formula & symmetry & case & functional & result & experiment \\
\hline
BaTa$_8$O$_{12}$ & R-3, #148 & - & r²SCAN & net magnetization 0.0 μB/atom & - \\
CsRbCd2MnTe4 & Ima2 & - & r²SCAN+rVV10 & atomic volume 36 Å^3/atom & - \\
SbOCl2 & Fddd & - & HSE06+D3 & theoretical minimum direct band gap 2.33 eV; theoretical band gap with SOC 2.15 eV; calculated density 3.90 g/cc; energy relative to competing phases 199 meV/atom & - \\
wurtzite AlN & P63mc & temperature: 300 & HSE & component of the lattice thermal conductivity tensor along c at 300 K (DFT-HSE06, BTE) 311.59 W/m·K & thermal conductivity = 2.85 W/(cm K) (2H) \\
HfSi$_2$O$_3$N$_2$ & Cm, #8 & - & r²SCAN & atomic volume 13 Å^3/atom & - \\
HgCdS2 & I-42d & temperature: 300, grain: 50, mass of: Hg, mass: 112.4 & Boltzmann equation in PET-MAD, on a structure that the potential relaxed and DFT didn't, with Hg's mass set to 112.4 & mean phonon thermal conductivity at 300 K from ML-potential Boltzmann transport with mass substitution on one element 1.01 W/m·K; lattice thermal conductivity along the most conductive direction at 300 K from the Boltzmann transport equation (machine-learned potential, atomic mass of one element changed) 1.10 W/m·K; smallest principal value of the MLIP-based BTE lattice thermal conductivity tensor at 300 K with the mass of one element artificially altered 0.97 W/m·K; ratio of maximum to minimum directional lattice thermal conductivity at 300 K from the Boltzmann transport equation with a machine learning potential and a modified atomic mass for one element 1.14; mean lattice thermal conductivity κ$_l$ at 300 K from Boltzmann transport using an ML potential, with all elements monoisotopic and one assigned a different mass 1.02 W/m·K; mean relative phonon linewidth at 300 K (BTE, machine-learning potential, one element's mass changed) 6.32 % & - \\
PtGa5 & I4/mcm & - & r²SCAN & atomic volume 17 Å^3/atom & - \\
LiZnTiVN$_4$ & Pc, #7 & - & Meep, on r²SCAN with the gap of HSE06 & wire-grid polarisation extinction ratio for 248 nm light 38.5 dB; WGP transmittance at 248 nm 43 % & - \\
SnGe$_2$N$_2$ & Cmc2$_1$, #36 & - & r²SCAN & K$_0$ 69 GPa & - \\
In$_3$SnO$_6$ & Ibca, #73 & - & r²SCAN & photon-energy span of the optically clear window above the lowest-lying plasmon mode 2.91 eV; width of the hyperbolic energy window 0.00 eV; chroma 20; CIE 1976 lightness (L*) 16; CIE a* 12; b* (yellowness/blueness) -16 & - \\
rhombohedral Sb2Se3 & R-3m & - & r²SCAN+rVV10 & ΔH$_f$ -0.3 eV/atom & Sb2Se3 (Pnma): formation enthalpy = -128.7 kJ/mol (298.15 K, weighted average of two determinations, calorimetry) \\
Li$_3$Zr$_3$TiNi$_4$In$_3$Pb & R3m, #160 & temperature: 300, bands: hse06, carriers: electrons, doping: 19 & perturbation theory (r²SCAN) & AMSET input high-frequency relative permittivity 23.9 & - \\